Calculated properties

[optB88-vdW] tetragonal SeTi₂ in P4/nmm, #129: computed band gap Eg = 0.0 eV
[rVV10] trigonal MoSe₂Te₂V in P3m1, #156: average DOS within approximately ±0.2 eV of the Fermi level = 0.213 states/eV per atom, degree of spin polarisation around EF = -65.76 %, GH = 22.56 GPa, Young's modulus (Voigt–Reuss–Hill average) = 57.39 GPa, C11 = 121.1 GPa, C12 = 35.88 GPa
[LDA] Al6SbAsTe4 in C2/m (remark: doubtful: it includes the strain energy of another functional's geometry): excess enthalpy over a mechanical mixture of Immm Al₃SbTe₂ and Immm Al₃AsTe₂ = 2.199 meV/atom
[PET-OMAD-S (machine-learned potential)] monoclinic As₃SbSn₄Sr₂ in Cm, #8: GH = 28.86 GPa, Young's modulus (Voigt–Reuss–Hill average) = 70.27 GPa, highest Gamma-point phonon wavenumber of the calculated cell = 174.9 cm^-1, excess enthalpy over a mechanical mixture of R3̄m SrSn₂Sb₂ and R3̄m SrSn₂As₂ = 8.680 meV/atom, ν (Hill average) = 0.218, longitudinal acoustic velocity (polycrystalline average) = 3.689 km/s
[PBEsol] BaPt3Cu2 in P6/mmm: softest optical mode frequency at q = 0 (negative if unstable) = 71.81 cm^-1, phonon contribution to the basal-plane electrical resistivity at 300 K = 23.45 μΩ cm, ρph(300 K) along c = 18.84 μΩ cm, electron-phonon interaction constant lambda = 0.218, average distance an electron travels between collisions at 300 K = 11.68 nm
[evGW@r²SCAN] orthorhombic Br₃ClCs₂Pd in Amm2, #38: computed lowest direct band-gap energy E_dir = 4.911 eV
[HSE06] rhombohedral Al₅As₂Sb₃ in R3̄m, #166, -2% biaxial strain in the (11-20) plane: cell volume per atom = 21 Å^3/atom
[PET-OMat-S+D3(BJ) (machine-learned potential)] trigonal Br₆K₂Th in P3̄1m, #162: C44 = 2.02 GPa, highest Gamma-point phonon wavenumber of the calculated cell = 175.0 cm^-1, ν (Hill average) = 0.323